{"formula": "garnet Al5Y3O12", "case": "Sb(i) migration, q = +5", "xc": "DFT-HSE06", "remark": "In r2SCAN a form with the displaced host atom further from the guest, or the host further rearranged, lies up to 0.6 eV below the lowest compact form", "migration energy (Em) for three-dimensional transport [eV]": 2.50}
{"formula": "TaNbGaC", "sg": "P63mc", "case": "(10-10) surface, ending in Ga (out of TaNbGa) over TaNb (out of TaNbGa) and 2 C", "xc": "DFT-r2SCAN", "vertical relaxation of surface gallium (negative towards the centre of the slab) [Å]": -0.16}